1. Na$_4$O$_8$SSe [F222, no. 22], neutral Na self-interstitial (Na$_\text{i}$), 28-atom cell: DFT (r2SCAN) net spin moment of the cell 1 μB, largest spin moment on one atom 0.289 μB
2. SSe$_7$W$_4$ [P3m1, no. 156], Ga incorporated on the W sublattice (GaW) (site 1 of 4), 1 in 12: PBE+D3(BJ) (remark: doubtful) net spin moment of the cell 0.052 μB, largest spin moment on one atom 0.011 μB
3. O$_4$ScTa [I4$_1$md, no. 109], neutral Ta vacancy (VTa), 36-atom cell: MS2 net spin moment of the cell 5 μB, largest spin moment on one atom 0.857 μB
4. KMgP [Cmme], neutral Cu interstitial, under -4.5% of biaxial strain in the (110) plane (on the ordered crystal's own axes), 24-atom cell: DFT (r2SCAN) (remark: doubtful) net spin moment of the cell 1 μB